Simulation summary

According to PBEsol on HSE06 geometries, an oxygen–hafnium defect pair (O_i–Hf_In) in IGZO [P2/m, #10] (Ga and Zn ordered in rows, charge +2, spin 1/2, on the In site with 6 O at a mean 2.19 Å, about Cs symmetry, nucleus: O with 1 Zn at 2.03 Å, 1 Hf at 2.17 Å and 2 In at 2.17 to 2.19 Å, 2.67 Å from the atom with the most spin, mean of 2 alike) has an isotropic ¹⁷O HFCC of -3.40 MHz, an axial component of the ¹⁷O hyperfine tensor, (A∥ − A_iso)/2 of -4.45 MHz and a ∫(ρ↑ − ρ↓) dV over the atom's Voronoi cell of 0.027 electrons.
According to DD-PBE0 on HSE06 geometries, a missing zirconium atom (v_Zr) in m-zirconia (charge -1, spin 1/2, about C1 symmetry, nucleus: O with 1 O at 1.31 Å and 1 Zr at 2.75 Å, part of the defect and with the most spin) (remark: the state is in doubt) has an isotropic ¹⁷O HFCC of -45.5 MHz, an axial component of the ¹⁷O hyperfine tensor, (A∥ − A_iso)/2 of -107 MHz, a nuclear quadrupole coupling constant of ¹⁷O of 17.7 MHz and a ∫(ρ↑ − ρ↓) dV over the atom's Voronoi cell of 0.626 electrons.
At the DD-PBE0 on HSE06 geometries level, titanium at the silicon position (Ti_Si) in disilicon dinitride oxide [Cmc21, #36] (charge -2, spin 1, about C1 symmetry, nucleus: O with 1 Si at 1.57 Å and 1 Ti at 1.91 Å, 1.91 Å from the atom with the most spin) (remark: this charge is never the stable one; the ground state is unsure) shows an isotropic ¹⁷O HFCC of 4.67 MHz, an axial component of the ¹⁷O hyperfine tensor, (A∥ − A_iso)/2 of 0.48 MHz, a nuclear quadrupole coupling constant of ¹⁷O of -2.50 MHz and a ∫(ρ↑ − ρ↓) dV over the atom's Voronoi cell of 0.036 electrons.
At the PBEsol on HSE06 geometries level, an oxygen–zirconium defect pair (O_i–Zr_Si) in alpha-quartz silica (charge +2, spin 1, about C1 symmetry, nucleus: O with 1 Si at 1.62 Å and 1 Zr at 1.94 Å, 2.62 Å from the atom with the most spin) shows an isotropic ¹⁷O HFCC of -3.79 MHz, an axial component of the ¹⁷O hyperfine tensor, (A∥ − A_iso)/2 of -3.64 MHz, a nuclear quadrupole coupling constant of ¹⁷O of -2.51 MHz and a ∫(ρ↑ − ρ↓) dV over the atom's Voronoi cell of 0.045 electrons.
At the HSE06 level, a cobalt interstitial (Co_i) in monoclinic hafnium oxide [P21/c, #14] (charge +3, spin 1, about Ci symmetry, nucleus: O with 1 Co at 1.84 Å and 3 Hf at 2.19 to 2.28 Å, 1.84 Å from the atom with the most spin, mean of 2 alike) shows an isotropic ¹⁷O HFCC of -2.61 MHz, an axial component of the ¹⁷O hyperfine tensor, (A∥ − A_iso)/2 of -3.36 MHz, a nuclear quadrupole coupling constant of ¹⁷O of -5.22 MHz, an EFG asymmetry parameter η of 0.78, a ∫(ρ↑ − ρ↓) dV over the atom's Voronoi cell of -0.009 electrons and a spin-up minus spin-down p occupation in the atom's PAW sphere of -0.012 electrons.
At the PBEsol on HSE06 geometries level, an oxygen–oxygen defect pair (O_i–O_i) in beta-gallium oxide (charge +1, spin 1/2, about C1 symmetry, nucleus: O with 3 Ga at 1.84 to 1.94 Å, 2.69 Å from the atom with the most spin) (remark: this charge is never the stable one) shows an isotropic ¹⁷O HFCC of -0.64 MHz, an axial component of the ¹⁷O hyperfine tensor, (A∥ − A_iso)/2 of -3.28 MHz, a nuclear quadrupole coupling constant of ¹⁷O of 6.14 MHz and a ∫(ρ↑ − ρ↓) dV over the atom's Voronoi cell of 0.018 electrons.
At the HSE06 level, a copper interstitial (Cu_i) in alpha-alumina [R-3c, #167] (charge 0, spin 1/2, about C1 symmetry, nucleus: O with 4 Al at 1.85 to 2.02 Å, 1.85 Å from the atom with the most spin) (remark: this charge is never the stable one) shows an isotropic ¹⁷O HFCC of -28.8 MHz, an axial component of the ¹⁷O hyperfine tensor, (A∥ − A_iso)/2 of -2.08 MHz, a nuclear quadrupole coupling constant of ¹⁷O of 2.49 MHz, an EFG asymmetry parameter η of 0.47, a ∫(ρ↑ − ρ↓) dV over the atom's Voronoi cell of 0.015 electrons and a s-projected spin magnetization within the atom's PAW sphere of 0.003 electrons.
According to r2SCAN on HSE06 geometries, a hydrogen–vacancy defect pair (H_i–v_O) in hafnon (hafnium silicate) (charge 0, spin 1/2, about Cs symmetry, nucleus: O with 1 Si at 1.62 Å and 2 Hf at 2.10 to 2.24 Å, 4.41 Å from the atom with the most spin, mean of 2 alike) (remark: this charge is never the stable one; in a test radical the isotropic part was over 25% off the all-electron value) has an isotropic ¹⁷O HFCC of -23.4 MHz and an axial component of the ¹⁷O hyperfine tensor, (A∥ − A_iso)/2 of -2.57 MHz.
At the DD-PBE0 on HSE06 geometries level, Cu on Zn's site in wurtzite ZnO [P63mc] (charge 0, spin 1/2, about Cs symmetry, nucleus: O with 3 Zn at 1.96 to 1.97 Å and 1 Cu at 2.01 Å, 2.01 Å from the atom with the most spin) (remark: its structure isn't quite that of the measured centre) shows an isotropic ¹⁷O HFCC of -4.18 MHz, an axial component of the ¹⁷O hyperfine tensor, (A∥ − A_iso)/2 of -4.38 MHz, a nuclear quadrupole coupling constant of ¹⁷O of 0.64 MHz and a ∫(ρ↑ − ρ↓) dV over the atom's Voronoi cell of 0.021 electrons.
At the PBEsol on HSE06 geometries level, nitrogen at the oxygen position (N_O) in anatase (titanium dioxide) (charge 0, spin 1/2, about C2v symmetry, nucleus: O with 3 Ti at 1.92 to 2.00 Å, 4.07 Å from the atom with the most spin) (remark: this charge is never the stable one) shows an isotropic ¹⁷O HFCC of 1.13 MHz, an axial component of the ¹⁷O hyperfine tensor, (A∥ − A_iso)/2 of -0.04 MHz, a nuclear quadrupole coupling constant of ¹⁷O of -0.92 MHz and a ∫(ρ↑ − ρ↓) dV over the atom's Voronoi cell of -0.001 electrons.
At the DD-PBE0 on HSE06 geometries level, a vacancy of Zr in HfZrO4 [Pc] (polar orthorhombic phase, Hf and Zr in alternate (001) planes, charge -1, spin 1/2, about C1 symmetry, nucleus: O with 2 Hf at 2.15 to 2.22 Å and 2 Zr at 2.16 to 2.32 Å, 2.48 Å from the atom with the most spin) (remark: the state is in doubt) shows an isotropic ¹⁷O HFCC of -0.80 MHz, an axial component of the ¹⁷O hyperfine tensor, (A∥ − A_iso)/2 of -4.08 MHz, a nuclear quadrupole coupling constant of ¹⁷O of -1.11 MHz and a ∫(ρ↑ − ρ↓) dV over the atom's Voronoi cell of 0.021 electrons.
At the PBEsol on HSE06 geometries level, a vacancy–zinc defect pair (v_In–Zn_In) in bixbyite indium oxide (charge -1, spin 1/2, on the In site with 6 O at a mean 2.18 Å and the In site with 6 O at a mean 2.19 Å, about C1 symmetry, nucleus: O with 4 In at 2.16 to 2.26 Å, 3.62 Å from the atom with the most spin) shows an isotropic ¹⁷O HFCC of -4.81 MHz, an axial component of the ¹⁷O hyperfine tensor, (A∥ − A_iso)/2 of -3.72 MHz, a nuclear quadrupole coupling constant of ¹⁷O of -1.15 MHz and a ∫(ρ↑ − ρ↓) dV over the atom's Voronoi cell of 0.021 electrons.
At the r2SCAN on HSE06 geometries level, an oxygen–carbon defect pair (O_i–C_i) in diamond cubic silicon (charge +1, spin 1/2, about Cs symmetry, nucleus: O with 3 Si at 1.77 to 1.84 Å, part of the defect, 2.53 Å from the atom with the most spin) (remark: sensitive to the k-mesh; in a test radical the isotropic part was over 25% off the all-electron value) shows an isotropic ¹⁷O HFCC of 3.08 MHz and an axial component of the ¹⁷O hyperfine tensor, (A∥ − A_iso)/2 of 0.38 MHz.
At the PBEsol on HSE06 geometries level, an oxygen–arsenic defect pair (O_C–As_Si) in 4H-silicon carbide (4H polytype, charge +2, spin 1/2, on the hexagonal site of C and the quasi-cubic site of Si, about Cs symmetry, nucleus: O with 3 Si at 1.84 to 1.85 Å, part of the defect, 2.56 Å from the atom with the most spin) shows an isotropic ¹⁷O HFCC of -106 MHz, an axial component of the ¹⁷O hyperfine tensor, (A∥ − A_iso)/2 of -12.9 MHz, a nuclear quadrupole coupling constant of ¹⁷O of 5.61 MHz and a ∫(ρ↑ − ρ↓) dV over the atom's Voronoi cell of 0.107 electrons.